First-principles data

formula & symmetry & system & functional & remark & defect–dislocation interaction energy at defect charge q = 0, with attraction counted as positive [eV] \\
\hline
SiC & No. 216 & Si-site Ti impurity at the Lomer edge dislocation with C core, Burgers vector 1/2⟨110⟩, line along ⟨110⟩, glide plane (001), core structure: 5/7 ring, one defect per 12.3 Å of line & dielectric-dependent r2SCAN hybrid on r2SCAN geometries & the same calculation in r2SCAN missed its lab check in Si; the crystal between the cell's cores is strongly sheared & 1.34 \\